Simulation summary

BEEF-vdW predicts that the (010) surface of Ru3Co2Ni2 in Cm (5.1 Å film) has a magnetization M of 0.57 Bohr magnetons per atom. HSEsol gives the (110) facet of Pt5Co3 in #123 (5.7 Å thick film) (remark: doubtful: the cells may be in different spin or electronic states, so their differences needn't come from the stated change) a magnetization M of 1.09 Bohr magnetons per atom. DFT-r2SCAN predicts that the (010) facet of Al5Cu2CoRh2 in #38 (6.3 Å thick film) has a magnetization M of 0.08 Bohr magnetons per atom. DFT-PBEsol gives InFe2Ti in #123 a magnetization M of 0.19 Bohr magnetons per atom. DFT-r2SCAN predicts that the (110) facet of Al4Fe5Si in #123 (6.0 Å thick film) has a magnetization M of 0.99 Bohr magnetons per atom. r2SCAN+rVV10 gives CoAl (cobalt aluminide) in #156 a magnetization M of 0.68 Bohr magnetons per atom. DFT-HSE06 predicts that the (010) facet of orthorhombic CoMnGe (5.6 Å thick film) has a magnetization M of 1.95 Bohr magnetons per atom. DFT-r2SCAN gives a (100) slab of CoIr3 (approximately 8 Å thick) a magnetization M of 0.74 Bohr magnetons per atom. DFT-PBEsol gives a (100) slab of V3C (approximately 8 Å thick) a magnetization M of 0.21 Bohr magnetons per atom. DFT-r2SCAN predicts that the (001) facet of UBi2 (uranium dibismuthide) in #129 (8.8 Å thick film) (remark: not the ground state) has a magnetization M of 0.80 Bohr magnetons per atom. DFT-HSE06 gives the (10-10) facet of CoFe3Ta2 in #194 (8.1 Å thick film) a magnetization M of 1.67 Bohr magnetons per atom. DFT-PBEsol predicts that TiMn2Al in Fm-3m has a magnetization M of 0.74 Bohr magnetons per atom.